Computed values

| Formula | System | Theory | Remark | Quadrupole coupling C_Q of ⁷¹Ga [MHz] |
|---|---|---|---|---|
| a-InGaZnO4 (low density, 5.24 g/cc) | Ga atom (bonded to 5 O; 3.90 Å from the defect) at an O vacancy (charge +2; the missing O was bonded to 2 In and 2 Zn; nearest metals In at 2.4 Å, Zn at 2.4 Å, Zn at 2.5 Å, In at 2.7 Å and Ga at 3.4 Å) | LAK on r²SCAN geometries | such values missed their lab check; a learned potential made the glass | -9.4 |